formula & space group & functional & result \\
\hline
Se2Zr & P21/c, No. 14 & PBE+D3(BJ) & shortest interatomic distance involving Zr 2.650 Å \\
Ge2NbSi2Ti & C2, No. 5 & MACE-MPA-0 (machine-learned potential) & cell volume per atom 15.3 Å³ per atom \\